{"compound": "Sr₂TiO₄ (Ruddlesden-Popper)", "system": "(001) film at +3% biaxial strain, space group Aea2, the ideal Ruddlesden-Popper cell's axes a ≤ b", "method": "DFT-PBEsol", "remark": "the same calculation in PBEsol on the r2SCAN+rVV10 structure missed its lab check; functionals give different space groups", "a-axis high-frequency permittivity ε∞": 4.85, "relative permittivity at optical frequencies for E ∥ b": 4.85, "ε^∞_cc": 4.77}
{"compound": "SrZrO₃ with the perovskite structure", "system": "(001) film at -3% biaxial strain, space group P21/m, pseudocubic axes a ≤ b", "method": "DFT-PBEsol", "remark": "the same calculation in PBEsol on the r2SCAN+rVV10 structure missed its lab check", "a-axis high-frequency permittivity ε∞": 4.68, "relative permittivity at optical frequencies for E ∥ b": 4.66, "ε^∞_cc": 4.71}
{"compound": "anatase TiO₂ co-doped with 1 Sr and 2 Ta on Ti sites per 8 formula units", "system": "lowest arrangement found, stress-free, space group P1, the ideal anatase cell's axes a ≤ b", "method": "DFT (LDA)", "remark": "the same calculation in PBEsol on the r2SCAN+rVV10 structure missed its lab check", "a-axis high-frequency permittivity ε∞": 5.84, "relative permittivity at optical frequencies for E ∥ b": 5.75, "ε^∞_cc": 5.34}
{"compound": "anatase-type TiO₂ with 2 substitutional N and 1 vacancy, all on the O sublattice, per 16-formula-unit cell", "system": "lowest arrangement found, stress-free, space group Pm, the ideal anatase cell's axes a ≤ b", "method": "PBEsol on r²SCAN+rVV10 geometries", "remark": "this method missed its lab check", "a-axis high-frequency permittivity ε∞": 6.66, "relative permittivity at optical frequencies for E ∥ b": 6.71, "ε^∞_cc": 6.35}
{"compound": "perovskite-type SrTiO₃ in which lanthanum replaces 1 of the strontium atoms and aluminum replaces 1 of the titanium atoms in 4 formula units", "system": "lowest arrangement found, (001) film at -3% biaxial strain, space group P2, pseudocubic axes a ≤ b", "method": "r²SCAN+rVV10", "remark": "not checked against measurements; for one orientation of the dopants; from finite fields, so perhaps 2-3% low", "a-axis high-frequency permittivity ε∞": 5.09, "relative permittivity at optical frequencies for E ∥ b": 5.20, "ε^∞_cc": 5.03}
{"compound": "tin-alloyed rutile TiO₂ containing 1 Sn in place of Ti per 8 formula units", "system": "(101) film clamped to the lattice of SnO2, space group P1, the ideal rutile cell's axes", "method": "PBEsol on r²SCAN+rVV10 geometries", "remark": "this method missed its lab check; for one orientation of the dopants", "a-axis high-frequency permittivity ε∞": 6.16, "relative permittivity at optical frequencies for E ∥ b": 6.12, "ε^∞_cc": 7.78}
{"compound": "anatase TiO₂:Lu (2 Lu replacing Ti, 1 O vacancy, 16-formula-unit cell)", "system": "lowest arrangement found, stress-free, space group Pm, the ideal anatase cell's axes a ≤ b", "method": "DFT (LDA)", "remark": "the same calculation in PBEsol on the r2SCAN+rVV10 structure missed its lab check", "a-axis high-frequency permittivity ε∞": 6.25, "relative permittivity at optical frequencies for E ∥ b": 5.99, "ε^∞_cc": 5.65}
{"compound": "Ga-doped rutile TiO₂ with 2 Ga replacing Ti and 1 O vacancy per 8 formula units", "system": "lowest arrangement found, (110) film at +2% biaxial strain, space group P1, the ideal rutile cell's axes a ≤ b", "method": "DFT (LDA)", "remark": "the same calculation in PBEsol on the r2SCAN+rVV10 structure missed its lab check; for one orientation of the dopants", "a-axis high-frequency permittivity ε∞": 5.81, "relative permittivity at optical frequencies for E ∥ b": 6.02, "ε^∞_cc": 6.95}
{"compound": "anatase TiO₂:Be (1 Be replacing Ti, 1 O vacancy, 8-formula-unit cell)", "system": "lowest arrangement found, stress-free, space group P1, the ideal anatase cell's axes a ≤ b", "method": "DFT (LDA)", "remark": "the same calculation in PBEsol on the r2SCAN+rVV10 structure missed its lab check", "a-axis high-frequency permittivity ε∞": 5.90, "relative permittivity at optical frequencies for E ∥ b": 5.34, "ε^∞_cc": 5.52}
{"compound": "anatase modification of TiO₂", "system": "(001) film at -2% biaxial strain, space group I41/amd, the ideal anatase cell's axes a ≤ b", "method": "r²SCAN+rVV10", "remark": "not checked against measurements; from finite fields, so perhaps 2-3% low", "a-axis high-frequency permittivity ε∞": 6.10, "relative permittivity at optical frequencies for E ∥ b": 6.10, "ε^∞_cc": 5.59}
{"compound": "SrTiO₃ perovskite (2 Sc_Ti + 1 O vacancy per 8 f.u.)", "system": "lowest arrangement found, stress-free, space group Pm, pseudocubic axes a ≤ b ≤ c", "method": "DFT (LDA)", "remark": "the same calculation in PBEsol on the r2SCAN+rVV10 structure missed its lab check; its symmetry isn't settled", "a-axis high-frequency permittivity ε∞": 5.47, "relative permittivity at optical frequencies for E ∥ b": 5.57, "ε^∞_cc": 5.22}
{"compound": "(Al, Cl) co-doped rutile TiO₂ with 2 Al replacing Ti and 2 Cl replacing O in 8 formula units", "system": "lowest arrangement found, stress-free, space group Cm, the ideal rutile cell's axes a ≤ b", "method": "PBEsol on r²SCAN+rVV10 geometries", "remark": "this method missed its lab check", "a-axis high-frequency permittivity ε∞": 5.32, "relative permittivity at optical frequencies for E ∥ b": 5.32, "ε^∞_cc": 6.50}
{"compound": "(Al, F) co-doped rutile TiO₂ with 1 Al replacing Ti and 1 F replacing O in 8 formula units", "system": "lowest arrangement found, (110) film clamped to the lattice of SnO2, space group P1, the ideal rutile cell's axes a ≤ b", "method": "DFT-PBEsol", "remark": "the same calculation in PBEsol on the r2SCAN+rVV10 structure missed its lab check", "a-axis high-frequency permittivity ε∞": 5.91, "relative permittivity at optical frequencies for E ∥ b": 5.79, "ε^∞_cc": 5.96}
{"compound": "rutile TiO2 with 2 Sc for Ti and 2 Ta for Ti in 8 formula units", "system": "lowest arrangement found, stress-free, space group Ima2, the ideal rutile cell's axes a ≤ b", "method": "DFT-PBEsol", "remark": "the same calculation in PBEsol on the r2SCAN+rVV10 structure missed its lab check", "a-axis high-frequency permittivity ε∞": 5.96, "relative permittivity at optical frequencies for E ∥ b": 5.96, "ε^∞_cc": 6.93}
{"compound": "(Sc, Cl) co-doped anatase TiO₂ (1 Sc_Ti + 1 Cl_O in 8 f.u.)", "system": "lowest arrangement found, stress-free, space group P1, the ideal anatase cell's axes a ≤ b", "method": "PBEsol on r²SCAN+rVV10 geometries", "remark": "this method missed its lab check; functionals give different space groups", "a-axis high-frequency permittivity ε∞": 6.38, "relative permittivity at optical frequencies for E ∥ b": 6.21, "ε^∞_cc": 6.04}
{"compound": "rutile TiO2 with 1 Si for Ti in 8 formula units", "system": "stress-free, space group C2/m, the ideal rutile cell's axes a ≤ b", "method": "DFT (LDA)", "remark": "the same calculation in PBEsol on the r2SCAN+rVV10 structure missed its lab check", "a-axis high-frequency permittivity ε∞": 6.79, "relative permittivity at optical frequencies for E ∥ b": 6.79, "ε^∞_cc": 8.08}
{"compound": "anatase TiO₂ co-doped with 1 Sc and 1 V on Ti sites per 8 formula units", "system": "lowest arrangement found, stress-free, space group P-42m, the ideal anatase cell's axes a ≤ b", "method": "DFT-PBEsol", "remark": "the same calculation in PBEsol on the r2SCAN+rVV10 structure missed its lab check", "a-axis high-frequency permittivity ε∞": 6.88, "relative permittivity at optical frequencies for E ∥ b": 6.88, "ε^∞_cc": 6.42}
{"compound": "anatase TiO₂:Al (2 Al replacing Ti, 1 O vacancy, 16-formula-unit cell)", "system": "lowest arrangement found, stress-free, space group P2/m, the ideal anatase cell's axes a ≤ b", "method": "PBEsol on r²SCAN+rVV10 geometries", "remark": "this method missed its lab check; its symmetry isn't settled", "a-axis high-frequency permittivity ε∞": 6.11, "relative permittivity at optical frequencies for E ∥ b": 5.94, "ε^∞_cc": 5.71}
{"compound": "SrSnO₃ with the perovskite structure", "system": "(001) film at -3% biaxial strain, space group I4/mcm, pseudocubic axes a ≤ b", "method": "DFT-PBEsol", "remark": "the same calculation in PBEsol on the r2SCAN+rVV10 structure missed its lab check; its symmetry isn't settled", "a-axis high-frequency permittivity ε∞": 4.35, "relative permittivity at optical frequencies for E ∥ b": 4.35, "ε^∞_cc": 4.49}
{"compound": "perovskite-phase SrTiO₃ with Ba occupying 3 of the Sr sites in 4 formula units", "system": "lowest arrangement found, (001) film clamped to the lattice of SrMoO3, space group Pm, pseudocubic axes a ≤ b", "method": "DFT (LDA)", "remark": "the same calculation in PBEsol on the r2SCAN+rVV10 structure missed its lab check; for one orientation of the dopants", "a-axis high-frequency permittivity ε∞": 6.34, "relative permittivity at optical frequencies for E ∥ b": 6.34, "ε^∞_cc": 6.25}
{"compound": "a (100) superlattice of rutile TiO2 and SiO2", "system": "1 and 1 cation planes in turn, stress-free, space group Cmmm, the ideal rutile cell's axes", "method": "DFT (LDA)", "remark": "the same calculation in PBEsol on the r2SCAN+rVV10 structure missed its lab check", "a-axis high-frequency permittivity ε∞": 5.25, "relative permittivity at optical frequencies for E ∥ b": 5.25, "ε^∞_cc": 6.56}
{"compound": "perovskite-phase SrTiO₃ with Ba occupying 3 of the Sr sites in 4 formula units", "system": "lowest arrangement found, (001) film at -1% biaxial strain, space group Pm, pseudocubic axes a ≤ b", "method": "DFT-PBEsol", "remark": "the same calculation in PBEsol on the r2SCAN+rVV10 structure missed its lab check; functionals give different space groups; for one orientation of the dopants", "a-axis high-frequency permittivity ε∞": 6.33, "relative permittivity at optical frequencies for E ∥ b": 6.33, "ε^∞_cc": 5.74}
{"compound": "rutile TiO2 with 2 La for Ti and 1 O vacancy in 8 formula units", "system": "lowest arrangement found, (101) film clamped to the lattice of SnO2, space group P1, the ideal rutile cell's axes", "method": "PBEsol on r²SCAN+rVV10 geometries", "remark": "this method missed its lab check; the rutile cell is probably only metastable; the rutile cell is partly reconstructed; for one orientation of the dopants", "a-axis high-frequency permittivity ε∞": 5.14, "relative permittivity at optical frequencies for E ∥ b": 5.03, "ε^∞_cc": 5.49}
{"compound": "rock-salt MgO with 4 Be for Mg in 16 formula units", "system": "one quasi-random cell, (001) film clamped to the lattice of NbN, space group P1, pseudocubic axes a ≤ b", "method": "DFT-PBEsol", "remark": "the same calculation in PBEsol on the r2SCAN+rVV10 structure missed its lab check; the rock-salt cell is far from its ideal form", "a-axis high-frequency permittivity ε∞": 3.20, "relative permittivity at optical frequencies for E ∥ b": 3.21, "ε^∞_cc": 3.14}